Simulation summary

[r²SCAN+rVV10] glassy La₂Si₂O₇, one Ne atom, at one cell's bottleneck, in a ring of 3 La, 2 Si and 5 O atoms, centred 1.39 Å from the nearest atom of the undisturbed glass, closest contact Ne to O 2.40 Å (remark: a learned potential made the glass; bonds of the glass change; the energy may include a settling of the glass; the top is approximate, as no saddle converged): length of the hop over the barrier = 5.2 Å, largest net move of an atom of the glass in the hop over the barrier = 0.4 Å, barrier of that single hop from its shallower side (at coarser settings) = 0.88 eV, barrier of that single hop from its deeper side (at coarser settings) = 1.48 eV
[r²SCAN+rVV10] x = 1.75 composition of a-SiOₓ modeled by Si₄₀O₇₀, one He atom, at one cell's bottleneck, in a ring of 8 Si and 7 O atoms, centred 2.25 Å from the nearest atom of the undisturbed glass, closest contact He to O 2.35 Å (remark: the glass is a bond-switching model): length of the hop over the barrier = 4.3 Å, largest net move of an atom of the glass in the hop over the barrier = 0.1 Å, barrier of that single hop from its shallower side (at coarser settings) = 0.07 eV, barrier of that single hop from its deeper side (at coarser settings) = 0.26 eV
[r²SCAN+rVV10] borosilicate glass with four B to 15 Si (modelled as Si30B8O72), one N2 molecule, at one cell's bottleneck, in a ring of 8 Si, 2 B and 10 O atoms, centred 1.86 Å from the nearest atom of the undisturbed glass, closest contact N to O 2.54 Å (remark: the glass is a bond-switching model): length of the hop over the barrier = 5.7 Å, largest net move of an atom of the glass in the hop over the barrier = 0.5 Å, barrier of that single hop from its shallower side (at coarser settings) = 0.50 eV, barrier of that single hop from its deeper side (at coarser settings) = 0.53 eV
[r²SCAN+rVV10] glassy Al₂SiO₅, one Ne atom, at one cell's bottleneck, in a ring of 2 Al, 3 Si and 5 O atoms, centred 1.62 Å from the nearest atom of the undisturbed glass, closest contact Ne to O 2.20 Å (remark: a learned potential made the glass): length of the hop over the barrier = 5.4 Å, largest net move of an atom of the glass in the hop over the barrier = 0.3 Å, barrier of that single hop from its shallower side (at coarser settings) = 1.53 eV, barrier of that single hop from its deeper side (at coarser settings) = 1.62 eV